DFT results

When ZrIrCuAl [F-43m] is calculated with GGA-PBEsol, the bulk modulus is 180 GPa.
When Mg4IrCu [I422] (at 5 GPa) is calculated with HSE, the atomic volume is 17.1 Å³/atom.
When Ta2VSiC4 [P3m1] is calculated with PBEsol+DMFT, the largest long-lived d-shell local moment in the paramagnetic state is 0.258 μ_B, the max. instantaneous d moment is 1.733 μ_B and the quasiparticle mass renormalization is 1.109.
When ScZrZn2 [P4/mmm] is calculated with SevenNet-0 (machine-learned potential), the second-order elastic constant C44 is 22.96 GPa, the ν (Hill average) is 0.444, the polycrystalline longitudinal sound velocity is 4.004 km/s, the transverse sound velocity vt of the polycrystalline aggregate is 1.274 km/s and the elastic-constant Debye temperature TD is 162.1 K.
When Sr2CoIrIn4 [Amm2] is calculated with GGA-PBEsol, the atomic volume is 23.0 Å³/atom.
We ran rev-vdW-DF2 on Rh2AgSn [Fm-3m] and found that its E_form is -0.09 eV per atom.
When Ga4C3 [R-3m] is calculated with r2SCAN-L, the E_form is 0.43 eV per atom.
When CaPtN [P42/mmc] is calculated with PET-MAD-S 1.6 (machine-learned potential), the atomic volume is 16.9 Å³/atom.
When AgCu2Cl4 [I-4] is calculated with GFN1-xTB (tight binding), the second-order elastic constant C33 is 22.62 GPa, the second-order elastic constant C44 is 6.53 GPa, the ν (Hill average) is 0.372, the polycrystalline longitudinal sound velocity is 2.674 km/s, the transverse sound velocity vt of the polycrystalline aggregate is 1.209 km/s and the elastic-constant Debye temperature TD is 135.7 K.
When Cd8S6SeTe [R3m] is calculated with GGA-PBEsol, the E_form is -0.58 eV per atom.
When BaPbF4 [P4/mmm] is calculated with DFT-LDA (remark: doubtful: it includes the strain energy of another functional's geometry), the E_form is -3.33 eV per atom.
We ran PET-OMat-S (machine-learned potential) on Sn2PbSi [P3m1] and found that its lowest zone-center optical phonon frequency (negative if imaginary) is 22.85 cm⁻¹.
When MgCa2Pt2 [Immm] is calculated with GGA-PBEsol, the E_form is -0.83 eV per atom.
We ran HSE on ordered Cd0.6Mg0.4S [R3m] and found that its theoretical Eg^dir is 2.599 eV.
We ran HSE on ordered Mg0.25Hg0.25Zn0.5Te [I-42m] and found that its theoretical Eg^dir is 1.805 eV.
We ran HSE on LaNiBN [P4/nmm] and found that its theoretical bandgap is 0.00 eV. In the lab, it shows a band gap of 0 eV (a metal, no gap).
We ran DFT-LDA on Mn6GaSn2Si3 [Cmmm] (at 8 GPa) and found that its total magnetic moment per atom is 0.05 μB/atom.
We ran DFT-LDA on TlSe-type In0.5Ga0.5Te (under biaxial strain of +2% in the (110) plane) and found that its E_strained − E_unstrained is 4.876 meV per atom and its average in-plane stress (σxx + σyy)/2 (tensile > 0) is 1.330 GPa.
We ran r²SCAN on CaWSe4 [I41/a] and found that its E_form is -0.82 eV per atom.
We ran DFT-LDA on SnHfO3 [R3m] (under biaxial strain of -4.5% in the (0001) plane) and found that its atomic volume is 13.2 Å³/atom.
When TaZrS3Te [P3m1] is calculated with HSE06+D3(BJ), the density of states within about 0.2 eV of the Fermi energy is 0.393 states/eV per atom, the arithmetic mean of the Voigt and Reuss shear moduli is 25.34 GPa, the E_VRH is 66.17 GPa, the second-order elastic constant C11 is 159.6 GPa, the second-order elastic constant C12 is 62.99 GPa and the second-order elastic constant C13 is 12.94 GPa.
When Lu2AsBi [R-3m] (-1.2% biaxial strain in the (0001) plane) is calculated with r2SCAN+SOC, the theoretical bandgap is 0.00 eV.
We ran GGA-PBEsol on ZnInGaSe4 [I-4] and found that its E_form is -0.59 eV per atom.
We ran HSE on TiV2WN4 [P3m1] and found that its theoretical bandgap is 0.00 eV.